Simulation summary

- CoGe (Pnma), (100) surface, 8.0 Å film: DFT-PBEsol average DOS within approximately ±0.2 eV of the Fermi level 0.896 states/eV per atom, spin polarization ratio near the Fermi energy -26.04 %, maximum spin magnetic moment on a single atom 0.954 Bohr magnetons
- (0 1 0) CaYRhGa surface (Amm2, No. 38), 8.1 Å thick film: BEEF-vdW average DOS within approximately ±0.2 eV of the Fermi level 0.631 states/eV per atom
- (11-20) TaMo<sub>2</sub>CN<sub>2</sub> surface (P-6m2, No. 187), 4.3 Å thick film: GAM average DOS within approximately ±0.2 eV of the Fermi level 0.702 states/eV per atom
- Fe<sub>4</sub>Pd<sub>4</sub>Ni (I4/mmm, No. 139): DFT-HSE06 (remark: doubtful: the cells may be in different spin or electronic states, so their differences needn't come from the stated change) average DOS within approximately ±0.2 eV of the Fermi level 0.282 states/eV per atom, spin polarization ratio near the Fermi energy -27.28 %
- Mg3Pd2In (P4/mmm), (110) surface, 4.4 Å film: DFT-r2SCAN average DOS within approximately ±0.2 eV of the Fermi level 0.579 states/eV per atom
- Ca<sub>2</sub>LaRh (Cmcm, No. 63): DFT-r2SCAN average DOS within approximately ±0.2 eV of the Fermi level 0.623 states/eV per atom
- RuGeSi (P4/nmm), (001) surface, 10.7 Å film: DFT (LDA) (remark: doubtful) average DOS within approximately ±0.2 eV of the Fermi level 0.328 states/eV per atom
- ZrTiMo<sub>2</sub>C<sub>4</sub> (C2/m, No. 12): r2SCAN-L average DOS within approximately ±0.2 eV of the Fermi level 0.337 states/eV per atom
- Ti2PtNiAl2 (P-6m2), (11-20) surface, 4.3 Å film: DFT-PBEsol average DOS within approximately ±0.2 eV of the Fermi level 1.162 states/eV per atom
- (11-20) Ti<sub>2</sub>V<sub>2</sub>CN<sub>3</sub> surface (R-3m, No. 166), 5.9 Å thick film: DFT (LDA) average DOS within approximately ±0.2 eV of the Fermi level 0.513 states/eV per atom
- Sr<sub>2</sub>Ni<sub>3</sub>, slab model of the (110) surface, about 9 Å thick, with lanthanum in place of the outermost strontium: DFT-HSE06 average DOS within approximately ±0.2 eV of the Fermi level 0.370 states/eV per atom
- (1 1 0) TaW<sub>2</sub>Mo surface (F-43m, No. 216), 6.7 Å thick film: rev-vdW-DF2 average DOS within approximately ±0.2 eV of the Fermi level 1.033 states/eV per atom
- (0 1 0) HfRuSi surface (Pnma, No. 62), 4.0 Å thick film: mBEEF average DOS within approximately ±0.2 eV of the Fermi level 0.932 states/eV per atom
- (0 1 0) Sc<sub>3</sub>Ir<sub>2</sub>Co surface (Cmmm, No. 65), 6.7 Å thick film: DFT-PBEsol average DOS within approximately ±0.2 eV of the Fermi level 0.782 states/eV per atom, maximum spin magnetic moment on a single atom 0.000 Bohr magnetons
- BaZnInGa<sub>2</sub> (Imm2, No. 44): r2SCAN+SOC average DOS within approximately ±0.2 eV of the Fermi level 0.347 states/eV per atom
- Fe4Pt4Ni (I4/mmm), (100) surface, 16.1 Å film: DFT-HSE06 average DOS within approximately ±0.2 eV of the Fermi level 0.345 states/eV per atom, spin polarization ratio near the Fermi energy -26.74 %, maximum spin magnetic moment on a single atom 3.457 Bohr magnetons
- (1 0 0) Hf<sub>6</sub>MoAl surface (I4/mmm, No. 139), 6.8 Å thick film: DFT-PBEsol average DOS within approximately ±0.2 eV of the Fermi level 0.991 states/eV per atom
- ZrInSb<sub>2</sub> (Amm2, No. 38): DFT-r2SCAN average DOS within approximately ±0.2 eV of the Fermi level 0.286 states/eV per atom, average v<sub>F</sub> 7.499 10⁵ m/s
- (0 0 1) Co<sub>4</sub>Ni surface (Immm, No. 71), 18.3 Å thick film: DFT-HSE06 average DOS within approximately ±0.2 eV of the Fermi level 0.316 states/eV per atom, spin polarization ratio near the Fermi energy -33.04 %, maximum spin magnetic moment on a single atom 2.125 Bohr magnetons
- Au<sub>5</sub>Ag<sub>6</sub>Ga, slab model of the (001) surface, ~12 Å thick ({110} of the parent tetragonal lattice), outermost Ag replaced by Cd: DFT-PBEsol average DOS within approximately ±0.2 eV of the Fermi level 0.307 states/eV per atom
- SrPd<sub>5</sub>Bi<sub>2</sub>, slab model of the (001) surface, thickness t ≈ 12 Å (ordered-cell indices), As substitution at the outermost Bi sites: AM05 average DOS within approximately ±0.2 eV of the Fermi level 0.779 states/eV per atom
- (1 0 0) BaIrGe surface (P4/nmm, No. 129), 6.3 Å thick film: DFT-HSE06 average DOS within approximately ±0.2 eV of the Fermi level 0.357 states/eV per atom
- ScZr8, (10-10) film, about 7 Å thick ({11-20} on the underlying hexagonal axes), with Ti for the outermost Zr: mBEEF average DOS within approximately ±0.2 eV of the Fermi level 1.192 states/eV per atom, spin polarization ratio near the Fermi energy 32.83 %, maximum spin magnetic moment on a single atom 1.425 Bohr magnetons
- (1 0 1) Fe<sub>5</sub>Co<sub>4</sub>Ni surface (P4/m, No. 83), 10.3 Å thick film: DFT-HSE06 average DOS within approximately ±0.2 eV of the Fermi level 0.162 states/eV per atom, spin polarization ratio near the Fermi energy 46.95 %, maximum spin magnetic moment on a single atom 3.429 Bohr magnetons
- (10-10) Ba<sub>2</sub>Sr<sub>7</sub> surface (P-3m1, No. 164), 11.6 Å thick film: DFT-r2SCAN average DOS within approximately ±0.2 eV of the Fermi level 1.667 states/eV per atom
- Zr<sub>3</sub>C<sub>2</sub>N, slab model of the (10-10) surface, t<sub>film</sub> ≈ 8 Å, surface ∥ parent {211}_cubic, outermost C → B: DFT-HSE06 average DOS within approximately ±0.2 eV of the Fermi level 0.407 states/eV per atom
- Rh4PdGa5 (P4/mmm), (110) surface, 8.4 Å film: DFT-PBEsol average DOS within approximately ±0.2 eV of the Fermi level 0.522 states/eV per atom
- KAgInCl6 (C2): DFT-PBEsol average DOS within approximately ±0.2 eV of the Fermi level 0.598 states/eV per atom, G<sub>VRH</sub> 6.07 GPa, modulus of elasticity (Hill average) 16.00 GPa, isotropic Poisson ratio (VRH) 0.319, longitudinal acoustic velocity (polycrystalline average) 2.741 km/s, transverse acoustic velocity v<sub>T</sub> in polycrystalline form 1.413 km/s
- MnFeAl2 (I-4m2): TASK average DOS within approximately ±0.2 eV of the Fermi level 0.469 states/eV per atom, average v<sub>F</sub> 4.738 10⁵ m/s, spin polarization ratio near the Fermi energy -64.02 %, maximum spin magnetic moment on a single atom 3.266 Bohr magnetons
- (10-10) LaAg<sub>3</sub>Zn<sub>2</sub> surface (P6<sub>3</sub>/mmc, No. 194), 11.8 Å thick film: DFT-PBEsol average DOS within approximately ±0.2 eV of the Fermi level 0.487 states/eV per atom
- (1 0 0) GdFe<sub>2</sub>B<sub>2</sub> surface (I4/mmm, No. 139), 5.4 Å thick film: DFT-PBEsol average DOS within approximately ±0.2 eV of the Fermi level 0.755 states/eV per atom, spin polarization ratio near the Fermi energy -36.74 %, maximum spin magnetic moment on a single atom 6.917 Bohr magnetons
- Sr<sub>2</sub>Ir, slab model of the (110) surface, about 8 Å thick, with platinum in place of the outermost iridium: mBEEF (remark: doubtful) average DOS within approximately ±0.2 eV of the Fermi level 0.577 states/eV per atom